Simulation summary

AlCrW2O8 [Cm, no. 8] (temperature: 300) was studied in Boltzmann equation in r2SCAN+U, where its r2SCAN+U BTE mode-averaged phonon linewidth normalized by frequency at 300 K equals 1.25 % and its κ_C/(κ_P + κ_C) at T = 300 K (r2SCAN+U phonon BTE) equals 2.10 %.

Gd3CuO6 [R-3] (temperature: 300) was studied in Boltzmann equation in r2SCAN+U, where its r2SCAN+U BTE mode-averaged phonon linewidth normalized by frequency at 300 K equals 2.00 % and its κ_C/(κ_P + κ_C) at T = 300 K (r2SCAN+U phonon BTE) equals 6.00 %.

Mg30MnVO32 [P4/mmm, no. 123] was studied in Boltzmann equation in r2SCAN+U, where its r2SCAN+U BTE mode-averaged phonon linewidth normalized by frequency at 300 K equals 0.78 %.

Within Boltzmann equation in r2SCAN+U, MnVO4 [Pnma, no. 62] (temperature: 300) is found to have a r2SCAN+U BTE mode-averaged phonon linewidth normalized by frequency at 300 K of 2.21 % and a κ_C/(κ_P + κ_C) at T = 300 K (r2SCAN+U phonon BTE) of 8.82 %.

Cs4V2O7 [C2/m, no. 12] was studied in Boltzmann equation in r2SCAN+U, where its r2SCAN+U BTE mode-averaged phonon linewidth normalized by frequency at 300 K equals 57.5 %.

Na3Mn2Cl8 [C2/m, no. 12] was studied in Boltzmann equation in r2SCAN+U+rVV10, where its r2SCAN+U BTE mode-averaged phonon linewidth normalized by frequency at 300 K equals 10.34 %.

Li3Mn2Cl8 [P2/c] (temperature: 300) was studied in Boltzmann equation in r2SCAN+U+rVV10, where its r2SCAN+U BTE mode-averaged phonon linewidth normalized by frequency at 300 K equals 7.05 % and its κ_C/(κ_P + κ_C) at T = 300 K (r2SCAN+U phonon BTE) equals 29.72 %.

Mg30FeVO32 [P4/mmm, no. 123] was studied in Boltzmann equation in r2SCAN+U, where its r2SCAN+U BTE mode-averaged phonon linewidth normalized by frequency at 300 K equals 0.81 %.

Within Boltzmann equation in r2SCAN+U, Lu2V2O7 [P-1, no. 2] (temperature: 300) is found to have a r2SCAN+U BTE mode-averaged phonon linewidth normalized by frequency at 300 K of 1.80 % and a κ_C/(κ_P + κ_C) at T = 300 K (r2SCAN+U phonon BTE) of 6.00 %.

Within Boltzmann equation in r2SCAN+U, LiMnAsO4 [Pnma, no. 62] is found to have a r2SCAN+U BTE mode-averaged phonon linewidth normalized by frequency at 300 K of 9.16 %.

Within Boltzmann equation in r2SCAN+U, CaMn6SiO12 [I41/acd] (temperature: 300) is found to have a r2SCAN+U BTE mode-averaged phonon linewidth normalized by frequency at 300 K of 2.36 % and a κ_C/(κ_P + κ_C) at T = 300 K (r2SCAN+U phonon BTE) of 31.68 %.

Rb6Mn3Cl14 [P3, no. 143] was studied in Boltzmann equation in r2SCAN+U, where its r2SCAN+U BTE mode-averaged phonon linewidth normalized by frequency at 300 K equals 10.8 %.